Computed values

r2SCAN+U gives K$_{14}$Fe$_4$O$_{13}$ [P2$_1$/c, monoclinic] a mean Bader basin volume (K) of 20.7 Å³, a mean Bader basin volume (Fe) of 9.8 Å³ and a mean Bader basin volume (O) of 18.9 Å³.
r2SCAN+U predicts that FeRuO4 [I41md] has a mean Bader basin volume (Fe) of 7.5 Å³, a mean Bader basin volume (Ru) of 9.8 Å³ and a mean Bader basin volume (O) of 11.5 Å³.
r2SCAN+rVV10 predicts that K$_2$Li$_2$PuSe$_4$ [C2/m, monoclinic] has a mean Bader basin volume (K) of 22.0 Å³, a mean Bader basin volume (Li) of 3.6 Å³, a mean Bader basin volume (Pu) of 20.1 Å³ and a mean Bader basin volume (Se) of 39.8 Å³.
r2SCAN+rVV10 gives HAsTeO5 [P21/c] a mean Bader basin volume (H) of 1.6 Å³, a mean Bader basin volume (As) of 7.7 Å³, a mean Bader basin volume (Te) of 15.6 Å³ and a mean Bader basin volume (O) of 14.9 Å³.
r2SCAN+rVV10 gives La2I5 [P21/m] a mean Bader basin volume (La) of 25.0 Å³ and a mean Bader basin volume (I) of 45.3 Å³.
r2SCAN+rVV10 gives Ag$_3$InCl$_7$ [Cm, monoclinic] a mean Bader basin volume (Ag) of 20.0 Å³, a mean Bader basin volume (In) of 13.9 Å³ and a mean Bader basin volume (Cl) of 28.3 Å³.
DFT-r2SCAN predicts that ZrPd$_{12}$In$_3$ [P4/mmm, tetragonal] has a mean Bader basin volume (Zr) of 12.3 Å³, a mean Bader basin volume (Pd) of 16.6 Å³ and a mean Bader basin volume (In) of 14.7 Å³.
DFT-r2SCAN predicts that AcAuGa$_6$ [P4/mmm, tetragonal] has a mean Bader basin volume (Ac) of 25.8 Å³, a mean Bader basin volume (Au) of 23.6 Å³ and a mean Bader basin volume (Ga) of 18.9 Å³.
DFT-r2SCAN gives YRhO3 [C2/c] a mean Bader basin volume (Y) of 12.4 Å³, a mean Bader basin volume (Rh) of 11.8 Å³ and a mean Bader basin volume (O) of 11.4 Å³.
DFT-r2SCAN predicts that ScCo$_3$Zn$_9$ [C2/m, monoclinic] has a mean Bader basin volume (Sc) of 11.8 Å³, a mean Bader basin volume (Co) of 13.3 Å³ and a mean Bader basin volume (Zn) of 14.2 Å³.
DFT-r2SCAN gives Y4MgGa3 [P4/mmm] a mean Bader basin volume (Y) of 18.5 Å³, a mean Bader basin volume (Mg) of 19.0 Å³ and a mean Bader basin volume (Ga) of 31.8 Å³.
DFT-r2SCAN gives Zr$_5$Fe$_3$ [P4/mmm, tetragonal] a mean Bader basin volume (Zr) of 17.7 Å³ and a mean Bader basin volume (Fe) of 19.2 Å³.
DFT-r2SCAN gives BaLa$_2$Mg$_3$ [P4/mmm, tetragonal] a mean Bader basin volume (Ba) of 35.3 Å³, a mean Bader basin volume (La) of 33.7 Å³ and a mean Bader basin volume (Mg) of 35.0 Å³.
r2SCAN+rVV10 predicts that Ba$_2$YGeTe$_5$ [Cmc2$_1$, orthorhombic] has a mean Bader basin volume (Ba) of 28.6 Å³, a mean Bader basin volume (Y) of 17.0 Å³, a mean Bader basin volume (Ge) of 20.9 Å³ and a mean Bader basin volume (Te) of 45.3 Å³.
DFT-r2SCAN gives Mg$_2$AgAu$_4$Zn [P4/mmm, tetragonal] a mean Bader basin volume (Mg) of 5.6 Å³, a mean Bader basin volume (Ag) of 17.4 Å³, a mean Bader basin volume (Au) of 23.7 Å³ and a mean Bader basin volume (Zn) of 12.2 Å³.
DFT-r2SCAN predicts that Au₂PrSi₂ [I4/mmm] has a mean Bader basin volume (Pr) of 20.1 Å³, a mean Bader basin volume (Au) of 21.9 Å³ and a mean Bader basin volume (Si) of 16.1 Å³.
r2SCAN+rVV10 predicts that NH4Mg(HSO4)(SO4)·2H2O [P-1] has a mean Bader basin volume (N) of 14.8 Å³, a mean Bader basin volume (H) of 2.1 Å³, a mean Bader basin volume (Mg) of 4.6 Å³, a mean Bader basin volume (S) of 3.5 Å³ and a mean Bader basin volume (O) of 16.0 Å³.
DFT-r2SCAN gives Zr$_2$Ni$_4$AlSi$_3$ [P$\bar{4}$m2, tetragonal] a mean Bader basin volume (Zr) of 13.8 Å³, a mean Bader basin volume (Ni) of 15.5 Å³, a mean Bader basin volume (Al) of 5.8 Å³ and a mean Bader basin volume (Si) of 14.1 Å³.
DFT-r2SCAN gives YAl$_5$ [P6$_3$22, hexagonal] a mean Bader basin volume (Y) of 16.1 Å³ and a mean Bader basin volume (Al) of 18.8 Å³.
DFT-r2SCAN gives SrRh$_2$Ge$_2$ [I4/mmm, tetragonal] a mean Bader basin volume (Sr) of 17.9 Å³, a mean Bader basin volume (Rh) of 19.8 Å³ and a mean Bader basin volume (Ge) of 19.0 Å³.
DFT-r2SCAN gives AgHfTeO6 [C2/c] a mean Bader basin volume (Ag) of 16.8 Å³, a mean Bader basin volume (Hf) of 10.3 Å³, a mean Bader basin volume (Te) of 8.5 Å³ and a mean Bader basin volume (O) of 14.0 Å³.
DFT-r2SCAN predicts that Y$_3$ZnIn$_3$Ge$_2$ [P$\bar{6}$2m, hexagonal] has a mean Bader basin volume (Y) of 17.2 Å³, a mean Bader basin volume (Zn) of 18.3 Å³, a mean Bader basin volume (In) of 25.1 Å³ and a mean Bader basin volume (Ge) of 28.5 Å³.
DFT-r2SCAN gives YRh$_2$In [P4/mmm, tetragonal] a mean Bader basin volume (Y) of 13.3 Å³, a mean Bader basin volume (Rh) of 20.4 Å³ and a mean Bader basin volume (In) of 17.4 Å³.
DFT-r2SCAN gives Sr$_2$IrPd$_3$Sb$_4$ [P$\bar{4}$m2, tetragonal] a mean Bader basin volume (Sr) of 19.3 Å³, a mean Bader basin volume (Ir) of 25.5 Å³, a mean Bader basin volume (Pd) of 22.4 Å³ and a mean Bader basin volume (Sb) of 25.2 Å³.